DFT results

* gas-phase dissociative ionization e⁻ + AlMe(OH) → AlMe + OH⁺ + 2 e⁻: PBE0-D3(BJ)//ωB97X-D3(BJ) (remark: not checked against measurements) 0 K thermochemical threshold energy 16.93 eV